r2SCAN gives CuSe (P63mc) an E_f of -0.17 eV atom⁻¹. Experimentally, CuSe (α, P63/mmc) has a formation enthalpy of -39.5 kJ/mol (298.15 K, direct synthesis calorimetry).